DFT-r2SCAN predicts that O-site S (4-fold site) in M-type gadolinium orthotantalate in C2/c (1-in-16 replacement) has a total spin moment ms of the cell of 28 Bohr magnetons and a largest local spin magnetic moment μ_spin of 6.752 Bohr magnetons.
DFT-PBEsol predicts that a neutral missing Br atom in a sheet of BrPoRh (simulation box of 36 atoms) (remark: doubtful: the moment doesn't fit the electron count, so bands are partly filled on this k-mesh) has a total spin moment ms of the cell of 0.502 Bohr magnetons and a largest local spin magnetic moment μ_spin of 0.043 Bohr magnetons.
DFT-r2SCAN gives Cl-site Se (site 2 of 2) in ordered AgCl0.75Br0.25 in I-42m (1-in-12 replacement) (remark: doubtful) a total spin moment ms of the cell of 0.333 Bohr magnetons and a largest local spin magnetic moment μ_spin of 0.099 Bohr magnetons.
PBEsol+SOC gives C substituting for S (4-fold site) in Bi2OS2 in P4/nmm (25% C) (remark: doubtful: the moment doesn't fit the electron count, so bands are partly filled on this k-mesh) a total spin moment ms of the cell of 1.38 Bohr magnetons, a largest local spin magnetic moment μ_spin of 0.506 Bohr magnetons and a maximum absolute local orbital moment of 0.007 Bohr magnetons.
DFT-HSE06 gives neutral H at an interstitial site in CoO6PbRu in P312 (simulation box of 27 atoms) a total spin moment ms of the cell of 4.952 Bohr magnetons and a largest local spin magnetic moment μ_spin of 1.253 Bohr magnetons.
DFT-PBEsol predicts that Ti-site Ir in tetragonal strontium titanium oxide (1-in-8 replacement) has a total spin moment ms of the cell of 1 Bohr magnetons and a largest local spin magnetic moment μ_spin of 0.457 Bohr magnetons.
DFT-PBEsol predicts that In-site Zn in indium orthoniobate (InNbO4) in P2/c (1-in-4 replacement) has a total spin moment ms of the cell of 0.995 Bohr magnetons and a largest local spin magnetic moment μ_spin of 0.115 Bohr magnetons.
DFT-PBEsol predicts that S-site P (next to 1 Mg and 3 Zn) in MgS3Zn2 in Pmn2_1 (1-in-12 replacement) (remark: doubtful: the moment doesn't fit the electron count, so bands are partly filled on this k-mesh) has a total spin moment ms of the cell of 0.775 Bohr magnetons and a largest local spin magnetic moment μ_spin of 0.217 Bohr magnetons.
DFT-PBEsol gives Ge-site Al in B2BaGeO6 in R-3 (1-in-7 replacement) a total spin moment ms of the cell of 1 Bohr magnetons and a largest local spin magnetic moment μ_spin of 0.070 Bohr magnetons.
DFT-r2SCAN gives Hg-site Au in ordered Mg0.5Cd0.25Hg0.25Se in I-42m (1-in-4 replacement) (remark: doubtful) a total spin moment ms of the cell of 0.333 Bohr magnetons and a largest local spin magnetic moment μ_spin of 0.087 Bohr magnetons.
SOGGA11 gives As substituting for C in RbC2O2 in P-1 (1 in 12) a total spin moment ms of the cell of 1 Bohr magnetons and a largest local spin magnetic moment μ_spin of 0.140 Bohr magnetons.
DFT-PBEsol gives Fe substituting for Ag in hcp Ag in P63/mmc (1 in 36) (remark: doubtful) a total spin moment ms of the cell of 3.394 Bohr magnetons.
r2SCAN+D4 predicts that a neutral Sb-on-Ga antisite defect (site 3 of 5) in ordered Ga0.625Al0.375Sb in Cm (simulation box of 48 atoms) (remark: doubtful) has a total spin moment ms of the cell of 0.179 Bohr magnetons and a largest local spin magnetic moment μ_spin of 0.020 Bohr magnetons.
DFT-PBEsol predicts that Ca substituting for Gd in GdVO4 in I41/amd (1 in 6) has a total spin moment ms of the cell of 34 Bohr magnetons and a largest local spin magnetic moment μ_spin of 6.868 Bohr magnetons.
DFT-r2SCAN gives O-site N (1-fold site) in MoO5P in P4/n (5% N doping) a total spin moment ms of the cell of 3 Bohr magnetons and a largest local spin magnetic moment μ_spin of 0.869 Bohr magnetons.
DFT-r2SCAN predicts that neutral He at an interstitial site in AgAl3Ti2 in R-3m (simulation box of 24 atoms) (remark: doubtful) has a total spin moment ms of the cell of 5.106 Bohr magnetons and a largest local spin magnetic moment μ_spin of 0.845 Bohr magnetons.
r2SCAN+D4 predicts that neutral H at an interstitial site in ordered Hg0.2Zn0.8S in I-4 (simulation box of 30 atoms) has a total spin moment ms of the cell of 1 Bohr magnetons and a largest local spin magnetic moment μ_spin of 0.097 Bohr magnetons.
DFT-PBEsol predicts that Zn-site Ga (14-fold site) in FeY4Zn3 in P4/mmm (1-in-12 replacement) (remark: doubtful) has a total spin moment ms of the cell of 3.638 Bohr magnetons.
rVV10 gives a neutral missing Mo atom (site 2 of 3) in Mo3Se4Te4Ti in P3m1 (simulation box of 36 atoms) (remark: doubtful) a total spin moment ms of the cell of 0.367 Bohr magnetons and a largest local spin magnetic moment μ_spin of 0.082 Bohr magnetons.
r2SCAN+D3(BJ) predicts that Rh substituting for Cu in chalcopyrite CuInS2 in I-42d (1 in 8) has a total spin moment ms of the cell of 2.074 Bohr magnetons and a largest local spin magnetic moment μ_spin of 1.219 Bohr magnetons.
PBEsol+SOC predicts that Se substituting for Bi in K4Na2AsBi in P-6m2 (1 in 4) (remark: doubtful) has a total spin moment ms of the cell of 0.245 Bohr magnetons and a largest local spin magnetic moment μ_spin of 0.004 Bohr magnetons.
SCAN+rVV10 gives Rh-site Ir in cubic Laves phase Rh2Yb (1-in-16 replacement) (remark: doubtful; 4f moments left out) a total spin moment ms of the cell of 2.283 Bohr magnetons.
DFT (LDA) gives Se-site Sb (site 2 of 3) in ordered In0.25Ga0.75Te0.25Se0.75 in P3m1 (1-in-12 replacement) (remark: doubtful: the moment doesn't fit the electron count, so bands are partly filled on this k-mesh) a total spin moment ms of the cell of 0.511 Bohr magnetons and a largest local spin magnetic moment μ_spin of 0.104 Bohr magnetons.
DFT-r2SCAN gives a neutral missing Tl atom (site 2 of 2) in Br6InScTl2 in R3 (simulation box of 30 atoms) a total spin moment ms of the cell of 1 Bohr magnetons and a largest local spin magnetic moment μ_spin of 0.360 Bohr magnetons.